Within r2SCAN+U, Fe3(BO3)2 [Pnnm] is found to have a Fe root mean square displacement (1D RMSD) at 298 K of 0.079 Å, a B root mean square displacement (1D RMSD) at 298 K of 0.073 Å and an O root mean square displacement (1D RMSD) at 298 K of 0.081 Å.
BaGdFe2O5 [Pmma] was studied in r2SCAN+U, where its Ba root mean square displacement (1D RMSD) at 298 K equals 0.091 Å, its Gd root mean square displacement (1D RMSD) at 298 K equals 0.073 Å, its Fe root mean square displacement (1D RMSD) at 298 K equals 0.068 Å and its O root mean square displacement (1D RMSD) at 298 K equals 0.090 Å.
ordered Ga0.5Al0.5F3 [R-3] was studied in DFT-r2SCAN, where its Ga root mean square displacement (1D RMSD) at 298 K equals 0.065 Å, its Al root mean square displacement (1D RMSD) at 298 K equals 0.067 Å and its F root mean square displacement (1D RMSD) at 298 K equals 0.091 Å.
SrBiO3 [P21/c] was studied in DFT-r2SCAN, where its Sr root mean square displacement (1D RMSD) at 298 K equals 0.097 Å, its Bi root mean square displacement (1D RMSD) at 298 K equals 0.071 Å and its O root mean square displacement (1D RMSD) at 298 K equals 0.110 Å.
Within r2SCAN+rVV10, patrónite (vanadium tetrasulfide) is found to have a V root mean square displacement (1D RMSD) at 298 K of 0.112 Å and a S root mean square displacement (1D RMSD) at 298 K of 0.131 Å.
Within r2SCAN+rVV10, chalcopyrite In0.5Al0.5As [I-42d] is found to have an In root mean square displacement (1D RMSD) at 298 K of 0.103 Å, an Al root mean square displacement (1D RMSD) at 298 K of 0.096 Å and an As root mean square displacement (1D RMSD) at 298 K of 0.092 Å.
InGeF7 [P21] was studied in DFT-r2SCAN, where its In root mean square displacement (1D RMSD) at 298 K equals 0.077 Å, its Ge root mean square displacement (1D RMSD) at 298 K equals 0.072 Å and its F root mean square displacement (1D RMSD) at 298 K equals 0.110 Å.
Within DFT-r2SCAN, RbCr5Se8 [C2/m] is found to have a Rb root mean square displacement (1D RMSD) at 298 K of 0.192 Å, a Cr root mean square displacement (1D RMSD) at 298 K of 0.083 Å and a Se root mean square displacement (1D RMSD) at 298 K of 0.086 Å.
Within DFT-r2SCAN, TbMn2Si2 [I4/mmm] is found to have a Tb root mean square displacement (1D RMSD) at 298 K of 0.071 Å, a Mn root mean square displacement (1D RMSD) at 298 K of 0.072 Å and a Si root mean square displacement (1D RMSD) at 298 K of 0.074 Å.
Within DFT-r2SCAN, Cu3ScO6 [Cmmm] is found to have a Cu root mean square displacement (1D RMSD) at 298 K of 0.060 Å, a Sc root mean square displacement (1D RMSD) at 298 K of 0.097 Å and an O root mean square displacement (1D RMSD) at 298 K of 0.072 Å.
Within DFT-r2SCAN, Cs3NpO4(OH)2·3H2O [C2/c] is found to have a Cs root mean square displacement (1D RMSD) at 298 K of 0.152 Å, a Np root mean square displacement (1D RMSD) at 298 K of 0.111 Å, an O root mean square displacement (1D RMSD) at 298 K of 0.160 Å and a H root mean square displacement (1D RMSD) at 298 K of 0.191 Å.
Ba2YWO6 [P42/m] was studied in r2SCAN+U, where its Ba root mean square displacement (1D RMSD) at 298 K equals 0.089 Å, its Y root mean square displacement (1D RMSD) at 298 K equals 0.060 Å, its W root mean square displacement (1D RMSD) at 298 K equals 0.053 Å and its O root mean square displacement (1D RMSD) at 298 K equals 0.103 Å.
AlMo4S8 [F-43m] was studied in DFT-r2SCAN, where its Al root mean square displacement (1D RMSD) at 298 K equals 0.075 Å, its Mo root mean square displacement (1D RMSD) at 298 K equals 0.064 Å and its S root mean square displacement (1D RMSD) at 298 K equals 0.075 Å.
ZnNi3O7 [R-3] was studied in r2SCAN+U, where its Zn root mean square displacement (1D RMSD) at 298 K equals 0.079 Å, its Ni root mean square displacement (1D RMSD) at 298 K equals 0.061 Å and its O root mean square displacement (1D RMSD) at 298 K equals 0.076 Å.
Within DFT-r2SCAN, Mg5Se4S [Immm] is found to have a Mg root mean square displacement (1D RMSD) at 298 K of 0.104 Å, a Se root mean square displacement (1D RMSD) at 298 K of 0.085 Å and a S root mean square displacement (1D RMSD) at 298 K of 0.088 Å.
lanthanum silver oxysulfide [P4bm] was studied in DFT-r2SCAN, where its Ag root mean square displacement (1D RMSD) at 298 K equals 0.156 Å, its La root mean square displacement (1D RMSD) at 298 K equals 0.080 Å, its O root mean square displacement (1D RMSD) at 298 K equals 0.087 Å and its S root mean square displacement (1D RMSD) at 298 K equals 0.106 Å.